PBEsol on rescaled r2SCAN geometries run on Mo2N (I41/amd), free-standing 0.55 nm diameter [110] nanowire, 12 atoms per unit cell, composition Mo8N4 (remark: not checked against measurements; partly reconstructed from the ideal cut) finished: excess energy with respect to bulk at 0 K = 1.544 eV per atom, (E − E_bulk)/A at 0 K (A the nominal surface area) = 2.89 J/m^2
RPBE on rescaled r2SCAN geometries run on Ru (P63/mmc), free-standing 0.99 nm diameter [0001] nanowire, 24 atoms per period (remark: not checked against measurements) finished: excess energy with respect to bulk at 0 K = 1.072 eV per atom, (E − E_bulk)/A at 0 K (A the nominal surface area) = 3.06 J/m^2
RPBE on rescaled r2SCAN geometries run on Cu (Fm-3m), free-standing 0.85 nm diameter [111] nanowire, 31 atoms per period (remark: not checked against measurements) finished: excess energy with respect to bulk at 0 K = 0.492 eV per atom, (E − E_bulk)/A at 0 K (A the nominal surface area) = 1.40 J/m^2
r2SCAN run on Rh (Fm-3m), free-standing 0.43 nm diameter [100] nanowire, 4 atoms per period (remark: not checked against measurements; magnetic here, unlike the bulk, perhaps spuriously) finished: excess energy with respect to bulk at 0 K = 2.227 eV per atom, (E − E_bulk)/A at 0 K (A the nominal surface area) = 2.78 J/m^2
r2SCAN run on PtAl (P213), free-standing 0.75 nm diameter [111] nanowire, 26 atoms per unit cell, composition Al13Pt13 (remark: not checked against measurements; partly reconstructed from the ideal cut) finished: excess energy with respect to bulk at 0 K = 1.004 eV per atom, (E − E_bulk)/A at 0 K (A the nominal surface area) = 2.09 J/m^2
RPBE on rescaled r2SCAN geometries run on Au (Fm-3m), free-standing 0.77 nm diameter [111] nanowire, 19 atoms per period (remark: not checked against measurements; partly reconstructed from the ideal cut) finished: excess energy with respect to bulk at 0 K = 0.407 eV per atom, (E − E_bulk)/A at 0 K (A the nominal surface area) = 0.69 J/m^2
r2SCAN run on TaP (I41md), free-standing 0.49 nm diameter [100] nanowire, 4 atoms per repeat, as Ta2P2 (remark: not checked against measurements) finished: excess energy with respect to bulk at 0 K = 1.881 eV per atom, (E − E_bulk)/A at 0 K (A the nominal surface area) = 2.35 J/m^2
r2SCAN run on Os (P63/mmc), free-standing 1.51 nm thick (0001) film, thickness of 7 atomic planes (remark: not checked against measurements) finished: excess energy with respect to bulk at 0 K = 0.370 eV per atom, (E − E_bulk)/A at 0 K (A the nominal surface area) = 3.19 J/m^2